Q: What does DFT-r2SCAN give for H4 K1 Rb3 in Pm$\bar{3}$m, No. 221?
A: The average electron effective mass is 0.52 mₑ.

Task: estimate the DFT-r2SCAN result for Ag1 Ba2 Br6 Rb1 in R3, No. 146.
Answer: average electron effective mass 0.43 mₑ

Q: What does DFT-PBEsol give for NaTlCaS2 in C2/m?
A: The average electron effective mass is 0.48 mₑ.

Q: What does TASK give for Mg2Hg2Te3Se in Cm?
A: The average electron effective mass is 0.18 mₑ.

Task: estimate the DFT-HSE06 result for Ag2 Ge1 Hg1 Se3 Te1 in Cm, No. 8.
Answer: average electron effective mass 0.07 mₑ

Task: estimate the DFT-r2SCAN result for Be1 Cd2 Te4 Zn1 in R3m, No. 160.
Answer: average electron effective mass 0.13 mₑ

Task: estimate the rVV10 result for Au1 P1 S2 in Pm, No. 6.
Answer: average electron effective mass 0.36 mₑ

Q: What does DFT-PBEsol give for Ga1 Na1 S2 in I4/mcm, No. 140?
A: The average electron effective mass is 0.24 mₑ.

Task: estimate the DFT-PBEsol result for Br2 Li1 Rb1 in P4/nmm, No. 129.
Answer: average electron effective mass 0.35 mₑ

Task: estimate the DFT-r2SCAN result for K1 Na1 P1 Rb1 in F$\bar{4}$3m, No. 216.
Answer: average electron effective mass 0.18 mₑ

Q: What does DFT-HSE06 give for B6P2AsSb3 in P3m1?
A: The average electron effective mass is 0.37 mₑ.

Task: estimate the DFT-HSE06 result for BaSnF4 in Amm2, orthorhombic.
Answer: average electron effective mass 0.57 mₑ

Q: What does DFT-r2SCAN give for Cd1 Ge2 O8 Zn3 in R$\bar{3}$m, No. 166?
A: The average electron effective mass is 0.24 mₑ.

Task: estimate the DFT-r2SCAN result for AlGeO3 in P-31m.
Answer: average electron effective mass 0.43 mₑ

Task: estimate the LAK result for Ga1 O3 Pb1 in P$\bar{3}$1m, No. 162 (remark: doubtful: the gap is so narrow that the bands may be inverted).
Answer: average electron effective mass 0.10 mₑ

Task: estimate the DFT-PBEsol result for In3BP3Sb in Amm2.
Answer: average electron effective mass 0.06 mₑ

Q: What does r2SCAN+D3(BJ) give for B3 K1 S5 in P1, No. 1?
A: The average electron effective mass is 1.02 mₑ.

Task: estimate the DFT-r2SCAN result for O1 Se1 Zn2 in I$\bar{4}$2d, No. 122.
Answer: average electron effective mass 0.13 mₑ

Q: What does DFT-PBEsol give for O6 Sr2 Ti1 Zr1 in Pm, No. 6?
A: The average electron effective mass is 1.04 mₑ.

Q: What does DFT-r2SCAN give for O11 P4 Pd2 S1 in P2, No. 3 (remark: doubtful)?
A: The average electron effective mass is 4.65 mₑ.

Task: estimate the r2SCAN+D3(BJ) result for Pt1 S6 Sn1 Ti1 in R3, No. 146.
Answer: average electron effective mass 1.22 mₑ

Task: estimate the DFT-PBEsol result for BaSrSe2O8 in R-3.
Answer: average electron effective mass 0.54 mₑ

Task: estimate the DFT-PBEsol result for half-Heusler ZrPdGe.
Answer: average electron effective mass 0.68 mₑ

Q: What does DFT (LDA) give for Ge1 K4 P4 Si1 in I222, No. 23?
A: The average electron effective mass is 0.91 mₑ.

Q: What does rev-vdW-DF2 give for Mo4 S7 Se1 in Cm, No. 8 (remark: doubtful)?
A: The average electron effective mass is 0.62 mₑ.

Q: What does TM give for Al3 Ga5 Sb8 in Amm2, No. 38 (remark: doubtful)?
A: The average electron effective mass is 0.14 mₑ.

Task: estimate the DFT-PBEsol result for CsAsS2 in R-3m.
Answer: average electron effective mass 0.21 mₑ

Task: estimate the r2SCAN+D3(BJ)-ATM result for Cs1 Ir1 O2 in P$\bar{3}$m1, No. 164.
Answer: average electron effective mass 0.50 mₑ

Task: estimate the DFT-PBEsol result for S3 Sn1 Zn1 in R$\bar{3}$, No. 148.
Answer: average electron effective mass 0.14 mₑ

Task: estimate the DFT-r2SCAN result for Pb3SnS2Se2 in R-3m (remark: doubtful).
Answer: average electron effective mass 0.14 mₑ

Task: estimate the DFT-PBEsol result for NiZnSn2O6 in R3.
Answer: average electron effective mass 0.22 mₑ

Q: What does DFT-r2SCAN give for Al6N5P in P31m?
A: The average electron effective mass is 0.31 mₑ.